Computed values

compound & symmetry & case & functional & remark & result \\
\hline
CrCoNiPt & Pmmm, No. 47 & - & PBEsol+DMFT & - & max. long-lived d moment (PM state) 2.355 μB; largest unscreened (instantaneous) d-shell local moment 2.996 μB \\
RhPtPd$_{4}$ & - & (001) thin film, about 13 Å thick, orientation given in the ordered crystal's axes, with copper in place of the outermost palladium & r²SCAN & - & magnetization M 0.55 Bohr magnetons per atom \\
MgLa$_{4}$Cu & P4/mmm, No. 123 & (101) surface plane, d$_{slab}$ = 10.6 Å & GGA-PBEsol & - & theoretical electronic band gap 0.00 eV \\
Li2NiO2 & - & (0001) film, about 10 Å thick, with Cu for the outermost Li & GGA-PBEsol & - & work function Φ 4.32 eV \\
GeBi$_{2}$Se$_{4}$ & R$\bar{3}$m, No. 166 & atomically thin sheet, layer count 1 & r²SCAN & doubtful: it includes the strain energy of another functional's geometry & ΔE$_{f}$ -0.33 eV per atom \\
Cd5S3Se2 & Immm & (100) surface, 7.7 Å film & r2SCAN+SOC & - & E$_{vac}$ − E$_{CBM}$ 4.76 eV \\
LiO$_{8}$ & P$\bar{1}$, No. 2 & magnesium-on-lithium substitution (Mg$_{Li}$), 1 in every 4 substituted & HSE06+D3(BJ) & doubtful: a missing or small moment may come from starting with too little spin, or none & substitution energy -1.42 eV \\
HfTaGaC & P$\bar{3}$m1, No. 164 & indium-on-gallium substitution (In$_{Ga}$), 1 in every 8 substituted & HSE06 & - & DOS within ~0.4 eV of E$_{F}$ 0.251 states/eV per atom \\
Ga$_{2}$S$_{2}$Te & I4$_{1}$md, No. 109 & bromine-on-tellurium substitution (Br$_{Te}$), 1 in every 6 substituted & r²SCAN & - & cell length a 7.216 angstrom; cell parameter along the c axis 10.14 angstrom; ⟨d⟩ from the doped site to its 2 NNs 2.487 angstrom; relative change in volume per atom 1.233 % \\
ScNbRuRh & F-43m & - & LDA & - & DOS within ~0.2 eV of E$_{F}$ 0.827 states/eV per atom; mean Fermi speed 3.162 10⁵ m/s \\
Pd$_{2}$Au$_{8}$Al & C2/m, No. 12 & (100) surface plane, d$_{slab}$ = 6.9 Å & r²SCAN & - & DOS within ~0.2 eV of E$_{F}$ 0.343 states/eV per atom \\
CaMgGe & Pnma & (100) surface, 14.8 Å film & HSE03+SOC & - & theoretical electronic band gap 0.32 eV \\